crystal, symmetry, case, method, remark, result
ordered Hf0.5Zr0.5O2, Pc, "Sb incorporated on the Hf sublattice (SbHf), net spin 1 μB at charge -2 and 0 μB at charge -3, in a metastable form at charge -3", HSE, one charge is never the lowest (negative U); the same atoms are lower as another defect; the host also self-traps holes; such energies were too low in their lab check, "Eem for hole capture at q = -3 (vertical, if radiative) 3.75 eV"
"m-HfO2(-111) surface, modified from bare by replacing O with 2 F (5.3 nm⁻²)", -, "recoil ejection of HfF4 from the surface, kick along the outward normal to the group HfF4 as a whole with ligands that it shared with its neighbours, which has 3 Hf-O, 1 Hf-F and 4 F-Hf bonds to the surface and whose Hf lies 1.86 Å below the highest atom, 1.31 nm² cell at 0 K, one trajectory after a recoil of 15.76 eV, the departing fragment being the kicked atoms with any ligands that hung on them, less any that have broken away", r²SCAN molecular dynamics, "may be off, as the trajectory didn't conserve energy well", restoring force on the departing fragment at 15.62 fs 6.63 eV/Å; restoring force on the departing fragment at 34.13 fs 6.52 eV/Å; restoring force on the departing fragment at 52.71 fs 5.48 eV/Å; restoring force on the departing fragment at 76.64 fs 2.93 eV/Å; restoring force on the departing fragment at 103.64 fs 0.34 eV/Å; restoring force on the departing fragment at 133.47 fs 2.46 eV/Å
freestanding ZnO thin film with (10-10) orientation and 6 cation layers derived from the wurtzite structure (P63mc), -, "2×1 cell, bare, doped with 1 Be for Zn per 34 Å² cell, dopants in the outermost cation layer", r²SCAN+rVV10, not checked against measurements, "solution energy (taking up wurtzite BeO and giving off wurtzite ZnO) 0.132 eV per Be; Δ(E_vac,near − E_vac,far) on doping (faces near to and far from the dopants) -0.11 eV"
CH3CH(CH3)OH* → CH3CH(CH2)OH* + H* step on the (111) facet of Rh precovered with 1.3 hfac per nm², -, "1.57 nm² cell, hfac: hexafluoroacetylacetonate", r²SCAN+rVV10//rev-vdW-DF2, the same calculation in rev-vdW-DF2 missed its lab check on clean surfaces' barriers; the slab's lower magnetic state isn't used, "intrinsic activation energy of the surface step, from the adsorbed reactant 0.57 eV"
single Ta adatom on clean ZrN(100), -, -, r²SCAN+rVV10, the program warned about an electronic state, minimum adatom–N distance in the ground-state adsorption geometry 1.95 Å; zad − z_top(clean) at the lowest-energy site 1.81 Å; Bader charge in the ground-state adsorption site -0.21 e; absolute Hirshfeld spin moment of the adatom at its most stable site 0.00 μ_B
a-InGaZnO (In:Ga:Zn = 1:3:2), -, "Zn atom (bonded to 4 O; 3.78 Å from the defect) at an O vacancy holding one H (charge -1; as H on metal; the missing O was bonded to 2 In, 1 Ga and 1 Zn; nearest metals Ga at 2.1 Å, In at 2.2 Å, Zn at 2.2 Å, In at 2.4 Å and Zn at 3.2 Å)", HSE06 on r²SCAN geometries, "such values missed their lab check; a learned potential made the glass; it may ionize in a larger cell; metals trap two of the electrons, and in HSE06 such forms are almost never as stable as charge +1; the sign means little, as η is near 1", ⁶⁷Zn quadrupolar coupling constant C_Q -22.7 MHz
a-Ta2O5 functionalized with OH at 4.7 groups/nm², -, "C atom (in C6H16HfN2; bonded to 3 H and N; one of 2 alike) of the adsorbed product of the step O-H* + O-Hf(NEtMe)3* → (O)2Hf(NEtMe)2* + HNEtMe (earlier: Hf(NEtMe)4 binds at O-H and loses NEtMe as HNEtMe), coverage 0.79 per nm²", HSE06 ΔSCF on r²SCAN+rVV10 geometries, "its lab check passed, but had no case like this; one small patch, and a learned potential made the glass; the surface is metastable, as it has a lower form; the product may have lower forms", "C 1s core ionization energy (relative to the vacuum level of the surface with no adsorbate, calibrated using one experimental peak) 290.39 eV"
"diamond(100)-(2×1), with one H on each dimer atom", -, "etch step (*C)2(*CH)CH + HCl(g) → (*C)2(*CH)CCl + H2(g) (HCl replacing H), 1.01 nm² cell", RPBE//r²SCAN+rVV10, not checked against measurements, initial-state adsorption energy Ead (negative for binding) 0.07 eV; overall reaction energy (isolated reactants to isolated products) 0.94 eV; reaction energy from separated reactants to adsorbed products 0.96 eV; E_des of the gaseous product -0.03 eV
α-Al2O3(0001) slab with a fluorinated surface holding 10.2 F per nm², -, "reaction Al(dmae)* + F* + Hdmae(g) → Al(dmae)2* + HF(g) (dmae = 2-dimethylaminoethoxide) at a top Al atom (originally bonded to 3 F and 3 O), in a rebuilt form of the surface, 1.37 nm² cell", HSE06-D3(BJ)//r²SCAN+rVV10, "not checked against measurements; the surface has many rebuilt forms, and lower ones may exist", reaction energy of the ligand's uptake -0.54 eV
"aqueous conversion of [Hg(C2H3N3)2(H2O)3]²⁺ (square pyramidal, singlet, ligand bound by 2 ring N, protonated at ring N ×2) to [Hg(C2H3N3)2(H2O)4]²⁺ (octahedral, singlet, ligand bound by 2 ring N, protonated at ring N ×2)", -, "balanced by liquid water; ligand, in any protonation state: 1,2,4-triazole", ωB97M-V/SMD//B3LYP-D4 with 12 explicit outer waters and a learned potential's vibrations, not checked against measurements; unsure by about 10 kJ/mol, standard ΔG at 25 °C 1.0 kJ/mol
OH-terminated α-cristobalite SiO2(101) with 4.9 single Si-OH groups per nm², -, "band of the O-H stretch of hydrogen-bonded OH bonded to Si (one mode per cell) at the reacting site after the step O-SiMe3* + InMe3 → O-InMe2* + SiMe4 (earlier: SiMe3(NMe2) binds at O-H and loses NMe2 as HNMe2), 1.6 nm² cell", GGA-PBEsol, "not checked against measurements; another conformer than in r2SCAN+rVV10; the product may have lower forms; rough, from few k-points", total in-plane IR intensity per cell (both components added) 1500 km/mol
2H-tungsten(IV) selenide, P63/mmc, "missing Se atom complexed with Cl incorporated on the Se sublattice (VSe–ClSe), 2H polytype, at the measured lattice, charge -1, Cs symmetry, atom: the defect's Cl, with 3 W as neighbours", RPBE, -, largest wavenumber from the one-atom partial Hessian (rest of the lattice frozen) 274 cm^-1
B-niobia, -, Ce incorporated on the Nb sublattice (CeNb), r²SCAN, -, "N_unpaired (q = +3) 0.0; N_unpaired (q = +2) 1; N_unpaired (q = -1) 0.0; N_unpaired (q = -2) 1; local magnetic moment on the Ce atom in charge state +2, within its PAW sphere 0.00 μ_B; local magnetic moment on the Ce atom in charge state -2, within its PAW sphere 0.65 μ_B"
solid Ga(C8H11N2)2(Me) (C8H11N2 has SMILES CC(C)N=Cc1ccc[n-]1), -, "molecular crystal, space group P21/c, 8 formula units per primitive cell, hypothetical packing copied from the Al analogue", rev-vdW-DF2, this method missed its lab check on differences between like compounds; this functional's sublimation energies depend on the pseudopotentials, "ΔE_sub (static, no vibrations) 132.6 kJ/mol; estimated sublimation enthalpy ΔH_sub at 298 K (static ΔE_sub − 2RT) 127.6 kJ/mol; E_coh (relative to isolated molecules at the in-crystal geometry) 138.3 kJ/mol; single-molecule energy change on optimisation in vacuo from the solid-state geometry -5.7 kJ/mol"
the gas-phase protolysis Al(CH3)3 + HBr → Al(CH3)2Br + CH4, -, -, PW6B95-D3(BJ)//ωB97X-D3(BJ), the same calculation in ωB97M-V missed its lab check on activation energies, "enthalpy of activation at 298 K (singlet pathway, from separated reactants) -8.0 kJ/mol"
Al(CH3CH(CH2)CH3)2(C5H5)_ads → Al(CH3CH(CH2)CH3)2_ads + C5H5_ads on the Al-terminated NiAl (100) surface, -, -, harmonic transition-state theory on optB88-vdW//rev-vdW-DF2, "the same calculation in rev-vdW-DF2 missed its lab check on barriers; the barrier may be far too high, as the path may not begin at the reactant's lowest pose; the path may not begin at the reactant's pose", "log10 of the reverse rate constant in s⁻¹ at 300 °C, per site at unit coverages -3.8; reactive sticking coefficient at 300 °C (log10) 0.0"